Simulation summary

At the r²SCAN level, the (01-12) surface of BaMg2Sb2 (P-3m1) shows a specific surface energy of 0.6 J/m2.
According to r2SCAN+rVV10, calcite-type magnesium carbonate has a calculated VBM–CBM gap of 5.8 eV.
At the PBEsol level, CoPdGe (Cmcm) shows an enthalpy of formation of -0.3 eV/atom.
According to r²SCAN, Li3NbO3 (C2/m) has a D_calc of 4.01 g/cc, a formation energy ΔEcp relative to the most competing phases of 237 meV per atom and an energy of cohesion of 4.91 eV/atom.
At the r²SCAN level, ZrTaMn3Ni (R3m) shows an elastic shear modulus of 101 GPa and an elastic modulus of 242 GPa.
At the r2SCAN+rVV10 level, SnNb2O5 (P1) shows a mean atomic volume of 14 Å³/atom.
At the r²SCAN level, La6NbNi (P63/mmc) shows a max. atomic moment of 0.97 μB, a μ_0M_s of 0.00 T, a modulus of the electron spin polarization P(EF) of 0.00 % and a ferromagnetic stabilization energy relative to the lowest competing magnetic order of -7 meV per magnetic atom.
At the r²SCAN level, Mn4Ga3Ge (P4/mmm) shows an elastic shear modulus of 62 GPa and an elastic modulus of 152 GPa.